{"compound": "tetragonal MgTaNbO6", "space_group": "#113", "system": "uniaxial [001] strain of -2.4%", "method": "HSE06@PBE", "calculated smallest direct gap [eV]": 4.380}